With r2SCAN ΔSCF on r2SCAN+rVV10 geometries, we obtain for a Mo atom (in Cl3HMo; bonded to H and 3 Cl, and to O of the surface) of the adsorbed product of the step O-MoCl4* + AlHMe2 → O-MoHCl3* + AlMe2Cl (earlier: MoCl5 binds at O-H and loses Cl as HCl) on SiO₂(101) (α-cristobalite, single SiOH: 4.9 nm⁻²) (coverage = 0.61/nm2) (remark: its lab check passed, but had no case like this; its calibration, in a metal, may not carry over; the product may have lower forms; less sure, as electrons probably drifted into a level that the hole pulls down; about the mean of a spin-split line; functionals disagree widely; less sure for a transition metal in a compound) an EB(Mo 3d5/2) (adsorbate-free surface E_vac = 0, calibrated to one experimental line) of 237.97 eV.

Calculations on the reaction O-H* + Ru(EtCp)2 → O-Ru(EtCp)* + EtCpH (Ru(EtCp)2 = bis(ethylcyclopentadienyl)ruthenium) at a full inhibitor layer of (dimethylamino)trimethylsilane (bound by SiMe3(NMe2) + H* → SiC3H9* + C2H7N; 2.7 per nm²) on model native oxide of W: a-WO₃, 4.1 OH nm⁻² (slab cell with a surface area of 1.46 nm²) with optB88-vdW//r2SCAN+rVV10 (remark: not checked against measurements; a higher saddle may lie on the way; an unconfirmed saddle; one patch of a glass that a learned potential made) yield a TS energy relative to separated reactants of 2.44 eV, an activation barrier relative to the adsorbed state of 3.32 eV and an inhibitor-induced shift in transition-state energy (inhibited minus uninhibited surface, each at its best site) of 2.83 eV.

With r2SCAN+rVV10, we obtain for SiMeCl3 adsorbed on amorphous Al2O3 with 7.2 OH per nm² (molecular adsorption, coverage 0.90 nm⁻²) (remark: one small patch, and a learned potential made the glass; the surface is metastable, as it has a lower form; at best metastable, as a reacted form is lower in r2SCAN+rVV10; a bond of the surface opens) a net Bader charge of the adsorbate of 0.00 e and an adsorption-induced vacuum level shift of 0.46 eV.

With PBEsol on r2SCAN+rVV10 geometries, we obtain for a slab model of the tetragonal HfO₂ (101) surface (P42/nmc, free-standing, 6 cation layers) (indexed on a 3.6 × 3.6 × 5.2 Å cell, bare, doped with 2 N for O and 1 O vacancy per 45 Å² cell, dopants in the outermost cation layer) (remark: the same calculation in r2SCAN+rVV10 missed its lab check; the doped film is only metastable; the doped film is only metastable with the dopants in the middle) a segregation energy (mid-slab reference, negative values favourable) of -0.281 eV per N.